Simulation summary

formula & symmetry & case & method & remark & result \\
\hline
ordered MgGe0.5Si0.5P2 & I-4 & - & r2SCAN & - & elastic shear modulus 36 GPa; Young's modulus E 94 GPa \\
tantalum vanadium boride (Ta3V2B6) & Cmmm & - & r2SCAN & - & atomic volume 9.9 Å^3/atom \\
Y5Co5Ga intermetallic & Cmcm & - & r2SCAN & - & E_f -0.20 eV/atom \\
indium tin selenide (In2SnSe) & I-42d & - & G₀W₀@HSE06 with spin-orbit coupling & - & E_inv (G0W0, negative for inverted bands) 0.06 eV; energy margin of the class assignment at the G0W0 level 0.06 eV \\
potassium sodium aluminum arsenide (K2NaAlAs2) & Ibam & - & r²SCAN+rVV10 & - & atomic volume 26.6 Å^3/atom \\
HfNb2Mo intermetallic & Immm & (1 0 3) facet & r2SCAN & - & workfunction 3.65 eV \\
LiBC & P6_3/mmc & - & the Wannier-Mott model (on r²SCAN's masses and permittivity) & by the Wannier-Mott model & computed binding energy of the exciton associated with the optical gap 0.01 eV \\
titanium silicide (Ti5Si4) & P4_12_12 & - & r2SCAN & - & bulk modulus B 151 GPa \\